Zr3Ge3N8 [#146] was studied in DFT (PBE), where its theoretical direct gap Eg,dir equals 2.167 eV.

Within SevenNet-l3i5 (machine-learned potential), C15 ScAl2 [Fd-3m] is found to have a minimum optical phonon frequency ω_min at the Γ point (imaginary modes negative) of 151.2 cm^-1.

L12 TaRh3 [Pm-3m] was studied in r2SCAN meta-GGA (remark: doubtful: it includes the strain energy of another functional's geometry), where its enthalpy of formation equals -0.63 eV per atom.

Within PBE+D3, Ga4Al4P7As [P3m1] (+1% uniaxial strain along [0001], other dimensions held) is found to have a CBM effective mass of 0.32 m₀.

ordered W0.25Mo0.75Se2 [#6] was studied in LDA+SOC, where its electronic DOS in a window of about ±0.4 eV centered on the Fermi energy equals 0.291 states/eV per atom.

B2 CsI (at 4 GPa) was studied in r2SCAN meta-GGA, where its CBM effective mass equals 0.44 m₀. When CsI (CsCl type, Pm-3m) at ambient pressure is measured, the electron mass is 0.42 m_e (band mass, not polaron mass).

ordered CdS0.75Te0.25 [#8] was studied in PET-MAD-S 1.6 (machine-learned potential), where its minimum optical phonon frequency ω_min at the Γ point (imaginary modes negative) equals 29.73 cm^-1.

Within DFT-LDA, a sheet of MoS2 (+2.4% biaxial strain in its plane) is found to have a CBM effective mass of 0.39 m₀.

Sr2TiPbO6 [Amm2] was studied in r2SCAN meta-GGA (remark: doubtful), where its directionally averaged hole effective mass (harmonic mean) equals 1.825 m₀.

Within DFT (PBE), GeF2 [#19] (+1.5% uniaxial strain along [001]) is found to have a CBM effective mass of 1.17 m₀.

Within MACE-MPA-0 (machine-learned potential), Hf2S3Se [Imm2] is found to have an enthalpy of formation of -1.51 eV per atom.

NaLiI6O16 [P-4] (at 5 GPa) was studied in DFT (PBE), where its relative change in volume ΔV/V0 equals -15.88 %.

Within PBE0@PBE, Ba4HfO6 [R-3c] (+0.5% biaxial strain in the (0001) plane) is found to have a theoretical direct gap Eg,dir of 5.366 eV.

ordered Mg0.5Zn0.5O [#166] (+1% uniaxial strain along [1-100]) was studied in rigid-ion Morse (force field) (remark: without LO-TO splitting), where its maximum zone-center phonon frequency (no LO-TO splitting) equals 702 cm^-1.

SiC3 [Imm2] (+3% uniaxial strain along [100]) was studied in GLLB-SC, where its theoretical bandgap equals 1.17 eV.

Within DFT (PBEsol), Li2Mg2CO [#160] is found to have an a-axis lattice constant of 3.669 Å, a c of 17.44 Å, a ρ_calc of 2.217 g/cm³, an avg. NN distance rNN of 2.150 Å, a smallest first-neighbour distance of carbon of 2.054 Å and a longest C–X distance (X = first-shell neighbor) of 2.201 Å.

SnNbTe4 [#187] was studied in rev-vdW-DF2, where its electronic DOS in a window of about ±0.2 eV centered on the Fermi energy equals 0.891 states/eV per atom.

Within r2SCAN meta-GGA, a sheet of Ga2TeSe (+3% biaxial strain in its plane) (remark: doubtful) is found to have an ionization energy of 5.92 eV.

V2Co2O3F9 [#5] was studied in r2SCAN meta-GGA, where its net magnetic moment μ equals 0.44 μ_B/atom.

Within DFT (PBE), SnVSe4 [#7] (remark: doubtful: it includes the strain energy of another functional's geometry) is found to have an enthalpy of formation of -0.32 eV per atom.

Within revTPSS, YBi2O4Cl [P4/mmm] (+2.25% uniaxial strain along [001]) (remark: doubtful) is found to have a directionally averaged hole effective mass (harmonic mean) of 0.950 m₀.

Within PBE+U, RhCo3O6 [#7] is found to have a mean atomic volume of 10.1 Å³ per atom.

Within DFT (PBEsol), ZnMnS2 [R3m] (on the lattice of CdMnS2) is found to have a net magnetic moment μ of 1.25 μ_B/atom.

Within PBE0@PBE, BAlN2 [P-6m2] is found to have a theoretical bandgap of 4.83 eV.